Calculated properties

When Fr1 In1 O2 (No. 122) is calculated with r²SCAN, the mean electron mass is 0.28 m_e.

We ran MS-B86bl on Cd1 Cl2 S1 Sn1 (No. 63) (remark: doubtful) and found that its mean electron mass is 0.83 m_e.

When K4Li2AlGaP4 (I222) is calculated with HSE06, the mean electron mass is 0.68 m_e.

When Al5 As3 P2 (No. 5) is calculated with PBEsol (remark: doubtful), the mean electron mass is 0.31 m_e.

When Ag2 Al1 Ga1 Se8 Zn4 (No. 38) is calculated with optPBE-vdW, the mean electron mass is 0.08 m_e.

We ran MS1 on Cd2 Hg1 Mg2 Se1 Te4 (No. 8) and found that its mean electron mass is 0.12 m_e.

We ran HLE17 on a sheet of BiSeBr (P3m1) (1 layer) and found that its mean electron mass is 0.30 m_e.

When SrGeN2 (P21/c) is calculated with r²SCAN, the mean electron mass is 0.31 m_e.

We ran MS0 on F3 Hg1 Na1 (No. 161) and found that its mean electron mass is 0.48 m_e.

When Cu2 Ge1 S2 Se1 (No. 9) is calculated with r²SCAN+D3(BJ)-ATM (remark: doubtful: the gap is so narrow that the bands may be inverted), the mean electron mass is 0.08 m_e.

When S2 Y1 (No. 12) is calculated with PBEsol, the mean electron mass is 0.40 m_e.

We ran r²SCAN on K3 Nb1 O2 Se2 (No. 42) and found that its mean electron mass is 1.21 m_e.

When Ag1 Al1 Cd1 Hg1 Te4 (No. 82) is calculated with PBEsol, the mean electron mass is 0.05 m_e.

When Hg1 Mg1 S1 Te3 Zn2 (No. 6) is calculated with HSE06, the mean electron mass is 0.13 m_e.

When a two-dimensional crystal of Ge1 I2 La2 (No. 166) (2L) is calculated with HSE06+D3, the mean electron mass is 0.27 m_e.

We ran rVV10 on a sheet of Hf3TiS4Se4 (Cm) (1 layer) and found that its mean electron mass is 0.45 m_e.

We ran PBEsol on Ac4 Cl16 Cs1 K3 (No. 166) and found that its mean electron mass is 0.98 m_e.

We ran HSE06+D3 on S1 Te1 W1 (No. 6) and found that its mean electron mass is 0.51 m_e.

When Ge1 Mg1 N2 (No. 14) is calculated with PBEsol, the mean electron mass is 0.25 m_e.

When Al1 Ga1 S1 Se2 (No. 9) is calculated with PBEsol+D3(BJ), the mean electron mass is 0.23 m_e.

When Al4 In1 Li1 S4 Se4 (No. 111) is calculated with PBEsol, the mean electron mass is 0.25 m_e.

We ran TASK on a two-dimensional crystal of Te2 W1 (No. 187) (3L) and found that its mean electron mass is 0.29 m_e.

When CsZnAs (P-6m2) is calculated with PBEsol, the mean electron mass is 0.05 m_e.

We ran r²SCAN+D3(BJ) on a sheet of InGa2Te2Se (Cm) (1 layer) and found that its mean electron mass is 0.42 m_e.